Relaxed structures from a DFT study of Ca on Al's site next to interstitial H in AlN (P63mc)

They can include metastable forms and reference structures, such as a clean host or a free molecule. Learned potentials proposed many of the starting structures, and made any amorphous part.

A periodic cell (Al149CaHN150, charge +1, net moment 1 μB), relaxed in HSE06:
301
Lattice="15.5237 0 0 -7.7618 13.4439 0 0 0 14.9044" pbc="T T T"
Al 6.208 1.798 -0.001
Al -1.553 9.857 0.002
Al 1.549 9.856 0.007
Al 4.666 9.862 -0.001
Al 3.114 12.556 0
Al 6.212 12.551 -0.001
N -0.001 1.793 1.895
N 3.101 1.795 1.893
N 6.208 1.796 1.896
N 9.314 1.797 1.896
N 12.422 1.795 1.892
N -1.552 4.475 1.89
N 1.551 4.475 1.89
N 4.658 4.48 1.894
N 7.761 4.482 1.895
N 10.865 4.48 1.894
N -3.113 7.163 1.887
N -0.002 7.171 1.906
N 3.112 7.161 1.887
N 6.211 7.169 1.895
N 9.312 7.169 1.895
N -4.67 9.865 1.89
N -1.555 9.859 1.921
N 1.548 9.857 1.929
N 4.668 9.864 1.893
N 7.762 9.862 1.893
N -6.214 12.551 1.896
N -3.117 12.557 1.892
N -0.002 12.563 1.889
N 3.115 12.557 1.894
N 6.211 12.55 1.897
Al 3.128 8.949 2.449
Al -3.13 8.951 2.447
Al -1.559 11.676 2.447
Al 1.555 11.678 2.449
Al 1.55 0.9 2.479
Al 4.652 0.906 2.476
Al 7.761 0.909 2.48
Al 10.87 0.909 2.473
Al 13.972 0.9 2.48
Al -0.001 3.584 2.48
Al 3.104 3.585 2.478
Al 6.209 3.588 2.48
Al 9.314 3.589 2.48
Al 12.418 3.586 2.477
Al -1.563 6.263 2.466
Al 1.56 6.264 2.466
Al 4.662 6.269 2.48
Al 7.762 6.272 2.48
Al 10.861 6.269 2.48
Al -0.008 8.95 2.484
Al 6.218 8.959 2.473
Al 9.307 8.961 2.475
Al -4.665 11.656 2.475
Al 4.663 11.655 2.478
Al 7.761 11.653 2.479
N -3.14 8.95 4.343
N 3.133 8.95 4.344
N -1.559 11.686 4.344
N 1.556 11.684 4.344
N 1.552 0.898 4.378
N 4.654 0.907 4.373
N 7.762 0.904 4.382
N 10.869 0.914 4.371
N 13.971 0.897 4.378
N -0.001 3.587 4.379
N 3.109 3.584 4.374
N 6.211 3.587 4.379
N 9.312 3.588 4.379
N 12.415 3.585 4.373
N -1.573 6.261 4.354
N 1.57 6.263 4.353
N 4.663 6.271 4.38
N 7.763 6.272 4.379
N 10.861 6.271 4.38
N 6.223 8.955 4.372
N 9.307 8.959 4.374
N -4.66 11.652 4.377
N 4.656 11.651 4.383
N 7.761 11.651 4.378
N -0.015 8.964 4.456
Al -1.619 9.892 4.818
Al 1.587 9.878 4.792
Al -4.678 9.86 4.948
Al 4.688 9.851 4.943
Al -3.12 12.567 4.946
Al -0.002 12.559 4.942
Al 3.116 12.581 4.942
Al 0 1.794 4.965
Al 3.1 1.798 4.961
Al 6.206 1.8 4.96
Al 9.315 1.802 4.962
Al 12.424 1.801 4.962
Al -1.558 4.473 4.966
Al 1.557 4.473 4.965
Al 4.657 4.478 4.962
Al 7.762 4.482 4.963
Al 10.866 4.479 4.963
Al -0.003 7.091 4.952
Al -3.109 7.161 4.953
Al 3.108 7.16 4.953
Al 6.214 7.165 4.963
Al 9.312 7.167 4.963
Al 7.765 9.86 4.96
Al -6.214 12.553 4.963
Al 6.214 12.552 4.964
H 2.757 10.546 6.402
N -1.896 10.06 6.73
N 1.908 10.066 6.708
N 0.003 6.948 6.793
N 0.001 1.787 6.861
N 3.102 1.79 6.86
N 6.208 1.793 6.863
N 9.316 1.791 6.864
N 12.424 1.794 6.86
N -1.573 4.441 6.862
N 1.574 4.437 6.861
N 4.661 4.474 6.863
N 7.763 4.48 6.863
N 10.864 4.477 6.863
N -3.099 7.169 6.861
N 3.102 7.157 6.862
N 6.21 7.169 6.865
N 9.315 7.169 6.864
N -4.695 9.868 6.852
N 4.699 9.864 6.859
N 7.766 9.864 6.859
N -0.008 12.541 6.861
N -6.214 12.552 6.861
N -3.139 12.583 6.85
N 3.134 12.585 6.858
N 6.22 12.554 6.862
Ca 0.015 9.055 7.309
Al 1.549 0.899 7.45
Al 0 3.578 7.446
Al 4.644 0.926 7.456
Al 7.76 0.921 7.453
Al 10.884 0.925 7.455
Al 13.976 0.902 7.45
Al 3.113 3.572 7.455
Al 6.213 3.588 7.451
Al 9.313 3.588 7.451
Al 12.412 3.575 7.456
Al -1.55 6.223 7.452
Al 1.551 6.216 7.453
Al 4.665 6.256 7.451
Al 7.763 6.269 7.451
Al 10.863 6.261 7.45
Al -3.223 8.923 7.487
Al 3.226 8.895 7.503
Al 6.237 8.959 7.453
Al 9.291 8.955 7.455
Al -4.676 11.661 7.453
Al 4.69 11.669 7.464
Al 7.766 11.655 7.451
Al -1.601 11.779 7.493
Al 1.575 11.793 7.507
N 1.553 0.896 9.347
N 7.762 0.89 9.348
N 13.971 0.896 9.348
N 0 3.584 9.347
N 6.211 3.584 9.347
N 9.313 3.584 9.347
N 4.656 6.274 9.349
N 7.762 6.273 9.347
N 10.869 6.275 9.347
N 6.21 8.963 9.349
N 9.315 8.963 9.349
N -4.656 11.65 9.348
N 7.762 11.65 9.348
N 4.658 0.895 9.35
N 10.867 0.896 9.351
N 3.109 3.582 9.352
N 12.416 3.582 9.352
N -1.552 6.271 9.354
N 1.553 6.27 9.355
N -3.104 8.964 9.358
N 3.104 8.961 9.365
N -1.555 11.654 9.36
N 1.552 11.654 9.366
N 4.658 11.651 9.355
N 0.001 8.978 9.539
Al 0 1.794 9.934
Al 3.102 1.793 9.94
Al 6.209 1.795 9.939
Al 9.316 1.795 9.939
Al 12.422 1.794 9.941
Al -1.552 4.478 9.938
Al 1.552 4.477 9.939
Al 4.658 4.479 9.938
Al 7.762 4.481 9.936
Al 10.867 4.48 9.937
Al -3.099 7.161 9.948
Al 6.21 7.168 9.937
Al 9.315 7.167 9.937
Al 7.763 9.86 9.94
Al -6.212 12.55 9.937
Al 6.215 12.552 9.941
Al 0 7.17 9.966
Al 3.1 7.157 9.954
Al -4.664 9.862 9.951
Al -1.556 9.86 10
Al 1.555 9.859 10.004
Al 4.666 9.861 9.953
Al -3.116 12.554 9.955
Al -0.003 12.552 9.967
Al 3.116 12.555 9.956
N 0 1.791 11.831
N 3.104 1.792 11.834
N 6.21 1.793 11.833
N 9.314 1.793 11.833
N 12.419 1.792 11.835
N -1.554 4.478 11.835
N 1.554 4.478 11.836
N 4.658 4.481 11.832
N 7.762 4.481 11.831
N 10.865 4.481 11.832
N -3.105 7.172 11.843
N 3.104 7.171 11.847
N 6.21 7.17 11.832
N 9.314 7.17 11.831
N -4.661 9.859 11.841
N 4.66 9.859 11.844
N 7.762 9.86 11.834
N -6.21 12.548 11.832
N 6.21 12.548 11.834
N -3.107 12.551 11.844
N 3.106 12.551 11.845
N 0 7.152 11.867
N -1.575 9.873 11.884
N 1.574 9.873 11.886
N -0.001 12.546 11.855
Al 1.551 0.897 12.419
Al 4.655 0.903 12.424
Al 7.762 0.904 12.425
Al 10.868 0.903 12.424
Al 13.973 0.898 12.42
Al 0 3.583 12.418
Al 3.106 3.584 12.419
Al 6.21 3.587 12.42
Al 9.314 3.587 12.419
Al 12.418 3.585 12.419
Al -1.554 6.266 12.432
Al 1.552 6.266 12.434
Al 4.66 6.271 12.421
Al 7.762 6.273 12.419
Al 10.864 6.272 12.42
Al -3.115 8.961 12.444
Al -0.001 8.96 12.409
Al 3.115 8.961 12.447
Al 6.214 8.96 12.423
Al 9.31 8.96 12.421
Al -4.662 11.654 12.425
Al -1.56 11.659 12.449
Al 4.662 11.654 12.427
Al 7.762 11.652 12.421
Al 1.559 11.659 12.451
N 1.551 0.897 14.316
N 4.657 0.901 14.318
N 7.761 0.904 14.318
N 10.866 0.901 14.319
N 13.972 0.897 14.316
N 0 3.583 14.314
N 3.106 3.585 14.315
N 6.21 3.586 14.316
N 9.313 3.586 14.315
N 12.417 3.585 14.315
N -1.556 6.271 14.328
N 1.554 6.271 14.329
N 4.661 6.272 14.315
N 7.762 6.273 14.315
N 10.862 6.272 14.314
N -3.111 8.962 14.338
N -0.001 8.964 14.327
N 3.109 8.962 14.342
N 6.212 8.961 14.318
N 9.311 8.961 14.316
N -4.661 11.654 14.318
N -1.556 11.657 14.342
N 1.554 11.656 14.345
N 4.66 11.654 14.32
N 7.761 11.652 14.317
Al 0 1.793 14.902
Al 3.102 1.795 14.901
Al 9.314 1.798 14.903
Al 12.421 1.796 14.9
Al -1.553 4.476 14.9
Al 1.552 4.475 14.901
Al 4.658 4.48 14.901
Al 7.762 4.482 14.902
Al 10.865 4.481 14.901
Al -3.111 7.162 14.9
Al -0.001 7.169 14.901
Al 3.11 7.161 14.901
Al 6.211 7.168 14.901
Al 9.312 7.168 14.901
Al -4.667 9.862 14.901
Al 7.762 9.86 14.901
Al -6.214 12.551 14.903
Al -3.115 12.556 14.903
Al -0.001 12.561 14.903

A periodic cell (Al149CaHN150), relaxed in HSE06:
301
Lattice="15.5237 0 0 -7.7618 13.4439 0 0 0 14.9044" pbc="T T T"
Al 0.001 1.793 0
Al 6.208 1.795 -0.001
Al 9.313 1.797 -0.001
Al 4.658 4.479 -0.001
Al 7.762 4.482 -0.001
Al 3.11 7.161 -0.001
Al 6.212 7.168 -0.001
Al 1.545 9.855 0.002
Al 4.666 9.862 0.001
Al -6.209 12.549 0
Al -0.005 12.558 -0.001
Al 3.112 12.555 0.001
Al 6.213 12.55 0.001
N 0.001 1.792 1.897
N 3.103 1.792 1.893
N 6.208 1.795 1.895
N 9.313 1.796 1.896
N 12.422 1.795 1.893
N -1.552 4.474 1.889
N 1.552 4.473 1.891
N 4.658 4.48 1.895
N 7.762 4.482 1.896
N 10.865 4.481 1.894
N -3.113 7.166 1.885
N -0.002 7.171 1.899
N 3.113 7.161 1.888
N 6.211 7.168 1.895
N 9.313 7.17 1.894
N -4.664 9.864 1.889
N -1.553 9.858 1.899
N 1.548 9.857 1.921
N 4.67 9.864 1.894
N 7.765 9.861 1.893
N -6.21 12.549 1.897
N 6.212 12.55 1.899
N -3.113 12.552 1.891
N -0.004 12.56 1.888
N 3.115 12.557 1.894
Al 3.124 8.951 2.449
Al 1.552 11.675 2.449
Al 1.553 0.897 2.483
Al 4.655 0.898 2.48
Al 7.759 0.904 2.483
Al 10.869 0.908 2.476
Al 13.973 0.899 2.482
Al -0.001 3.584 2.483
Al 3.105 3.583 2.48
Al 6.21 3.586 2.482
Al 9.314 3.588 2.482
Al 12.419 3.587 2.48
Al -1.563 6.267 2.466
Al 1.557 6.266 2.465
Al 4.662 6.269 2.483
Al 7.764 6.273 2.482
Al 10.865 6.273 2.483
Al -3.117 8.958 2.466
Al -0.016 8.954 2.496
Al 6.22 8.96 2.476
Al 9.316 8.962 2.48
Al -4.659 11.652 2.483
Al -1.557 11.661 2.465
Al 4.662 11.655 2.48
Al 7.765 11.652 2.482
N -1.575 6.259 4.349
N 1.572 6.259 4.35
N -3.13 8.951 4.349
N 3.136 8.951 4.342
N -1.555 11.677 4.35
N 1.558 11.685 4.342
N 1.552 0.897 4.38
N 4.656 0.903 4.375
N 7.762 0.904 4.382
N 10.868 0.915 4.372
N 13.971 0.898 4.38
N -0.001 3.586 4.381
N 3.11 3.581 4.375
N 6.211 3.586 4.38
N 9.313 3.588 4.38
N 12.414 3.585 4.375
N 4.663 6.271 4.382
N 7.763 6.272 4.38
N 10.861 6.271 4.38
N -0.009 8.958 4.437
N 6.226 8.956 4.372
N 9.311 8.96 4.375
N -4.658 11.651 4.381
N 4.657 11.652 4.384
N 7.762 11.651 4.38
Al 1.578 9.874 4.793
Al 4.689 9.85 4.943
Al 3.113 12.581 4.943
Al 0.002 1.794 4.968
Al 3.105 1.793 4.967
Al 6.205 1.796 4.965
Al 9.312 1.8 4.966
Al 12.423 1.802 4.965
Al -1.558 4.478 4.97
Al 1.557 4.473 4.967
Al 4.657 4.477 4.965
Al 7.762 4.482 4.966
Al 10.866 4.483 4.967
Al -0.006 7.099 4.951
Al -3.106 7.17 4.962
Al 3.105 7.162 4.951
Al 6.215 7.165 4.966
Al 9.315 7.17 4.967
Al -4.664 9.856 4.97
Al -1.617 9.89 4.951
Al 7.771 9.859 4.965
Al -6.208 12.549 4.968
Al -3.11 12.557 4.967
Al -0.007 12.553 4.951
Al 6.216 12.552 4.967
H 2.774 10.565 6.384
N 1.934 10.08 6.696
N 0.004 6.91 6.78
N -1.776 9.994 6.78
N 0.001 1.787 6.864
N 3.103 1.792 6.863
N 6.206 1.799 6.865
N 9.312 1.793 6.867
N 12.423 1.794 6.863
N -1.577 4.436 6.864
N 1.578 4.427 6.862
N 4.661 4.476 6.865
N 7.76 4.481 6.864
N 10.861 4.479 6.866
N -3.104 7.171 6.863
N 3.1 7.16 6.863
N 6.209 7.169 6.867
N 9.309 7.167 6.866
N -4.709 9.861 6.864
N 4.708 9.866 6.859
N 7.764 9.862 6.863
N -0.012 12.549 6.863
N -6.215 12.552 6.864
N -3.139 12.598 6.862
N 3.136 12.589 6.859
N 6.222 12.555 6.865
Al -0.002 3.579 7.445
Al -1.556 6.23 7.445
Al 1.548 6.205 7.449
Al 10.869 6.276 7.45
Al -3.146 8.982 7.445
Ca 0.088 9.014 7.358
Al -4.664 11.653 7.445
Al -1.614 11.683 7.449
Al 1.553 0.897 7.45
Al 4.647 0.915 7.457
Al 7.751 0.91 7.452
Al 10.88 0.926 7.455
Al 13.976 0.903 7.451
Al 3.115 3.567 7.457
Al 6.212 3.587 7.452
Al 9.311 3.589 7.452
Al 12.408 3.577 7.456
Al 4.663 6.258 7.452
Al 7.764 6.27 7.452
Al 3.233 8.903 7.497
Al 6.241 8.96 7.455
Al 9.301 8.958 7.456
Al 4.69 11.671 7.463
Al 7.77 11.653 7.451
Al 1.565 11.793 7.497
N 1.552 0.897 9.35
N 13.97 0.896 9.35
N -0.001 3.584 9.348
N 6.21 3.586 9.35
N 9.312 3.585 9.35
N 7.76 6.273 9.35
N 10.866 6.274 9.349
N -4.659 11.652 9.348
N 7.76 11.651 9.35
N 4.656 0.902 9.355
N 7.761 0.894 9.351
N 10.866 0.897 9.352
N 3.109 3.582 9.355
N 12.413 3.581 9.354
N -1.553 6.27 9.353
N 1.553 6.267 9.355
N 4.654 6.275 9.351
N -3.109 8.965 9.353
N 3.105 8.962 9.362
N 6.209 8.962 9.352
N 9.308 8.96 9.354
N -1.558 11.657 9.355
N 1.552 11.652 9.362
N 4.657 11.652 9.356
N 0.011 8.969 9.595
Al 0 1.794 9.934
Al 3.103 1.792 9.941
Al 6.207 1.794 9.938
Al 9.312 1.794 9.938
Al 12.42 1.794 9.941
Al -1.554 4.481 9.936
Al 1.552 4.476 9.939
Al 4.657 4.479 9.938
Al 7.761 4.482 9.937
Al 10.865 4.483 9.936
Al -3.101 7.173 9.933
Al 6.21 7.168 9.938
Al 9.315 7.169 9.936
Al -4.659 9.858 9.936
Al 7.763 9.86 9.941
Al -6.209 12.548 9.934
Al -3.11 12.551 9.939
Al 6.215 12.551 9.941
Al -0.002 7.163 9.978
Al 3.096 7.159 9.952
Al -1.56 9.861 9.978
Al 1.558 9.863 10.016
Al 4.666 9.862 9.953
Al -0.015 12.547 9.952
Al 3.111 12.555 9.953
N -0.001 1.791 11.832
N 3.103 1.792 11.836
N 6.209 1.794 11.834
N 9.314 1.793 11.834
N 12.419 1.791 11.836
N -1.556 4.475 11.835
N 1.555 4.476 11.837
N 4.658 4.481 11.834
N 7.761 4.481 11.833
N 10.864 4.481 11.833
N -3.105 7.17 11.837
N 3.104 7.172 11.847
N 6.209 7.17 11.834
N 9.312 7.169 11.833
N -4.664 9.86 11.835
N 4.662 9.859 11.844
N 7.76 9.86 11.836
N -6.212 12.549 11.832
N 0 12.547 11.847
N 6.21 12.548 11.836
N -3.109 12.553 11.837
N 3.107 12.552 11.844
N 0 7.14 11.876
N -1.579 9.875 11.876
N 1.584 9.877 11.895
Al 1.551 0.896 12.42
Al 4.655 0.899 12.42
Al 7.761 0.9 12.422
Al 10.867 0.903 12.424
Al 13.972 0.898 12.421
Al -0.001 3.583 12.418
Al 3.106 3.583 12.42
Al 6.21 3.586 12.421
Al 9.313 3.587 12.42
Al 12.417 3.585 12.418
Al -1.558 6.266 12.431
Al 1.553 6.264 12.437
Al 4.66 6.272 12.422
Al 7.763 6.273 12.42
Al 10.866 6.274 12.416
Al -3.115 8.963 12.431
Al -0.004 8.961 12.386
Al 6.215 8.961 12.424
Al 9.312 8.962 12.418
Al -4.66 11.652 12.418
Al -1.562 11.658 12.437
Al 4.66 11.654 12.426
Al 7.763 11.653 12.421
Al 3.116 8.961 12.45
Al 1.556 11.663 12.45
N 1.551 0.896 14.317
N 4.657 0.899 14.317
N 7.761 0.903 14.316
N 10.866 0.901 14.319
N 13.972 0.897 14.318
N -0.001 3.582 14.314
N 3.107 3.584 14.317
N 6.21 3.586 14.317
N 9.313 3.586 14.316
N 12.416 3.585 14.315
N -1.558 6.27 14.327
N 1.556 6.269 14.331
N 4.662 6.271 14.316
N 7.762 6.273 14.316
N 10.862 6.272 14.312
N -3.112 8.961 14.327
N 0 8.963 14.311
N 3.111 8.961 14.344
N 6.213 8.961 14.319
N 9.312 8.961 14.315
N -4.66 11.653 14.314
N -1.555 11.658 14.331
N 1.554 11.658 14.344
N 4.66 11.654 14.32
N 7.762 11.652 14.318
Al 3.104 1.793 14.902
Al 12.421 1.796 14.902
Al -1.553 4.477 14.901
Al 1.552 4.475 14.903
Al 10.866 4.482 14.901
Al -3.111 7.167 14.9
Al -0.002 7.173 14.896
Al 9.314 7.17 14.901
Al -4.662 9.861 14.901
Al -1.552 9.856 14.896
Al 7.765 9.86 14.902
Al -3.111 12.551 14.903

A periodic cell (Al149CaHN150, charge -2), relaxed in HSE06:
301
Lattice="15.5237 0 0 -7.7618 13.4439 0 0 0 14.9044" pbc="T T T"
Al -0.002 1.793 0.004
Al 3.104 1.793 0.001
Al 6.208 1.794 0.006
Al 9.312 1.793 0.006
Al 12.418 1.793 0.005
Al -1.553 4.481 0.003
Al 4.655 4.487 0.007
Al 7.76 4.482 0.009
Al 10.865 4.482 0.006
Al -3.108 7.167 0
Al 6.203 7.169 0.007
Al 9.312 7.17 0.006
Al 7.76 9.859 0.001
Al -6.211 12.548 0.003
Al 3.104 12.547 0.003
Al 6.208 12.548 0.004
Al 0.001 12.551 0
N -0.003 1.79 1.898
N 3.102 1.791 1.895
N 6.208 1.796 1.901
N 9.312 1.795 1.9
N 12.417 1.793 1.899
N -1.552 4.479 1.894
N 1.549 4.459 1.868
N 4.653 4.489 1.903
N 7.759 4.482 1.904
N 10.863 4.481 1.9
N -3.11 7.166 1.887
N -0.001 7.177 1.872
N 3.107 7.168 1.864
N 6.201 7.169 1.903
N 9.31 7.169 1.901
N -4.67 9.865 1.888
N -1.57 9.869 1.865
N 1.545 9.856 1.872
N 4.674 9.872 1.868
N 7.761 9.861 1.895
N -6.213 12.549 1.898
N 3.107 12.548 1.894
N -3.117 12.555 1.888
N 0.001 12.554 1.887
N 6.21 12.551 1.898
Al 1.555 6.261 2.447
Al 3.116 8.966 2.447
Al 1.551 0.898 2.488
Al 4.654 0.898 2.486
Al 7.761 0.893 2.492
Al 10.864 0.892 2.49
Al 13.969 0.897 2.49
Al 0 3.587 2.488
Al 3.1 3.587 2.486
Al 6.202 3.59 2.493
Al 9.312 3.586 2.491
Al 12.421 3.589 2.49
Al -1.543 6.282 2.489
Al 4.634 6.287 2.517
Al 7.753 6.277 2.493
Al 10.869 6.276 2.492
Al -3.113 8.962 2.465
Al -0.019 8.973 2.489
Al 6.206 8.965 2.486
Al 9.311 8.964 2.486
Al 1.55 11.639 2.489
Al 4.655 11.65 2.488
Al -4.659 11.652 2.487
Al -1.556 11.659 2.465
Al 7.759 11.651 2.488
N 1.573 6.186 4.293
N -3.15 8.955 4.345
N 3.191 8.988 4.293
N -1.569 11.694 4.344
N 1.551 0.895 4.384
N 4.654 0.904 4.378
N 7.761 0.898 4.387
N 10.864 0.898 4.38
N 13.97 0.897 4.385
N -0.006 3.572 4.383
N 3.112 3.568 4.377
N 6.203 3.592 4.388
N 9.311 3.587 4.387
N 12.416 3.586 4.38
N -1.544 6.278 4.364
N 4.62 6.295 4.409
N 7.752 6.276 4.388
N 10.864 6.273 4.387
N -0.087 9.012 4.359
N 6.227 8.964 4.377
N 9.305 8.961 4.378
N 1.553 11.641 4.364
N -4.661 11.653 4.384
N 4.666 11.662 4.383
N 7.762 11.653 4.385
Al -1.623 9.899 4.933
Al -0.003 1.791 4.975
Al 3.106 1.792 4.972
Al 6.207 1.794 4.969
Al 9.314 1.79 4.971
Al 12.415 1.794 4.97
Al -1.547 4.498 4.975
Al 1.556 4.464 4.965
Al 4.641 4.502 4.973
Al 7.756 4.484 4.971
Al 10.869 4.483 4.971
Al -3.081 7.173 4.961
Al 0.104 7.173 4.991
Al 2.977 7.244 5.017
Al 6.183 7.173 4.973
Al 9.311 7.17 4.969
Al 1.602 9.767 4.991
Al -4.668 9.855 4.972
Al 4.673 9.863 4.965
Al 7.763 9.857 4.972
Al -6.211 12.548 4.973
Al 0.009 12.525 4.961
Al 3.092 12.534 4.975
Al -3.108 12.558 4.972
Al 6.208 12.551 4.975
H 1.511 8.09 5.655
N -0.034 6.796 6.812
N -1.794 9.998 6.767
N 1.859 10.074 6.812
N 0 1.781 6.871
N 3.107 1.785 6.87
N 6.21 1.798 6.87
N 9.311 1.802 6.872
N 12.419 1.792 6.867
N -1.597 4.403 6.869
N 1.589 4.41 6.865
N 4.668 4.471 6.876
N 7.762 4.481 6.87
N 10.856 4.478 6.872
N -3.113 7.166 6.869
N 3.138 7.15 6.938
N 6.224 7.165 6.876
N 9.31 7.166 6.87
N -4.715 9.86 6.868
N 4.737 9.862 6.865
N 7.769 9.86 6.87
N -6.214 12.55 6.869
N -3.135 12.597 6.868
N -0.001 12.556 6.869
N 3.15 12.625 6.869
N 6.219 12.552 6.871
Ca 0.059 8.928 7.334
Al -0.002 3.583 7.442
Al -3.145 8.982 7.438
Al -4.658 11.652 7.445
Al -1.59 11.676 7.438
Al 4.657 11.653 7.442
Al 1.554 0.896 7.452
Al 4.654 0.911 7.459
Al 7.76 0.896 7.45
Al 10.875 0.925 7.46
Al 13.969 0.897 7.451
Al 3.123 3.565 7.459
Al 6.214 3.584 7.454
Al 9.308 3.588 7.456
Al 12.398 3.562 7.46
Al -1.585 6.19 7.456
Al 1.56 6.204 7.453
Al 4.673 6.264 7.466
Al 7.765 6.27 7.454
Al 10.865 6.275 7.45
Al 3.168 8.99 7.453
Al 6.235 8.956 7.459
Al 9.299 8.957 7.459
Al 7.763 11.65 7.452
Al 1.608 11.721 7.456
N 1.554 0.895 9.353
N 4.659 0.901 9.359
N 7.761 0.901 9.354
N 10.867 0.908 9.361
N 13.969 0.897 9.354
N -0.002 3.581 9.352
N 3.113 3.576 9.361
N 6.215 3.583 9.356
N 9.311 3.586 9.357
N 12.408 3.578 9.361
N -1.569 6.257 9.369
N 1.556 6.256 9.369
N 4.673 6.264 9.37
N 7.766 6.27 9.356
N 10.862 6.272 9.354
N -3.112 8.963 9.352
N 3.122 8.967 9.368
N 6.221 8.959 9.361
N 9.31 8.958 9.359
N -4.658 11.652 9.351
N -1.557 11.657 9.352
N 1.559 11.673 9.369
N 4.66 11.654 9.352
N 7.763 11.65 9.353
N 0.005 8.959 9.602
Al 0 1.792 9.933
Al 3.105 1.789 9.941
Al 6.212 1.792 9.94
Al 9.312 1.794 9.94
Al 12.419 1.792 9.945
Al -1.557 4.473 9.94
Al 1.554 4.473 9.939
Al 4.661 4.477 9.942
Al 7.761 4.481 9.942
Al 10.864 4.482 9.94
Al -3.104 7.172 9.934
Al 3.105 7.169 9.922
Al 6.215 7.168 9.942
Al 9.315 7.168 9.94
Al -4.657 9.857 9.934
Al 4.665 9.86 9.939
Al 7.765 9.859 9.941
Al -6.208 12.547 9.934
Al -3.104 12.548 9.934
Al -0.002 12.545 9.934
Al 6.21 12.548 9.933
Al 3.109 12.555 9.94
Al -0.003 7.154 9.966
Al -1.555 9.86 9.965
Al 1.564 9.869 9.966
N -0.001 1.788 11.833
N 3.103 1.789 11.838
N 6.209 1.795 11.839
N 9.313 1.795 11.84
N 12.42 1.792 11.842
N -1.558 4.469 11.839
N 1.555 4.467 11.839
N 4.66 4.476 11.838
N 7.761 4.481 11.841
N 10.863 4.48 11.84
N -3.11 7.169 11.838
N 3.107 7.168 11.833
N 6.215 7.169 11.839
N 9.312 7.168 11.839
N -4.667 9.86 11.835
N 4.671 9.863 11.839
N 7.764 9.861 11.838
N -6.211 12.548 11.833
N 6.213 12.55 11.833
N -3.111 12.555 11.835
N -0.003 12.552 11.838
N 3.112 12.558 11.839
N -0.003 7.132 11.868
N -1.586 9.878 11.867
N 1.584 9.88 11.868
Al 1.551 0.895 12.42
Al 4.656 0.898 12.421
Al 7.761 0.897 12.423
Al 10.867 0.899 12.425
Al 13.972 0.895 12.422
Al -0.002 3.581 12.418
Al 3.108 3.581 12.42
Al 6.209 3.585 12.428
Al 9.312 3.586 12.426
Al 12.416 3.583 12.425
Al -1.558 6.264 12.425
Al 1.556 6.264 12.42
Al 4.658 6.273 12.413
Al 7.761 6.273 12.428
Al 10.865 6.274 12.423
Al -3.115 8.963 12.426
Al 0 8.962 12.352
Al 3.114 8.963 12.42
Al 6.214 8.961 12.42
Al 9.312 8.962 12.421
Al -4.659 11.652 12.417
Al -1.558 11.66 12.426
Al 1.557 11.661 12.425
Al 4.659 11.655 12.418
Al 7.762 11.653 12.42
N 1.55 0.896 14.318
N 4.656 0.9 14.317
N 7.76 0.903 14.318
N 10.865 0.9 14.321
N 13.97 0.896 14.319
N -0.005 3.579 14.311
N 3.11 3.581 14.314
N 6.209 3.586 14.324
N 9.311 3.586 14.323
N 12.415 3.584 14.322
N -1.561 6.268 14.318
N 1.556 6.266 14.313
N 4.662 6.27 14.307
N 7.76 6.273 14.324
N 10.86 6.271 14.318
N -3.118 8.959 14.319
N -0.004 8.965 14.279
N 3.113 8.963 14.313
N 6.215 8.959 14.314
N 9.31 8.961 14.317
N -4.662 11.653 14.313
N -1.556 11.664 14.319
N 1.553 11.662 14.318
N 4.659 11.658 14.311
N 7.761 11.653 14.318
Al 1.551 4.474 14.892
Al -0.002 7.179 14.883
Al 3.108 7.168 14.891
Al -4.662 9.86 14.903
Al -1.551 9.858 14.879
Al 1.544 9.855 14.883
Al 4.662 9.863 14.892
Al -3.109 12.55 14.903
